Simulation summary

Formula; Space group; Case; Method; Result
RuPt3; Cmmm, #65; -; TPSS; volume 15 Å³/atom
Y2CuGa3; Cm, #8; -; PBEsol; formation energy -0.6 eV/atom
Ag3Cu; Pm-3m, #221; -; PBEsol; density of states within about 0.2 eV of the Fermi level 0.266 states/eV per atom
LaCr2Si2C; P4/mmm, #123; uniaxial strain ε = +0.5% along [001]; PBEsol+DMFT; "largest lasting moment of a d shell in the paramagnet 0.621 μB; largest instantaneous moment of a d shell 1.992 μB; mass enhancement of the quasiparticles 1.635"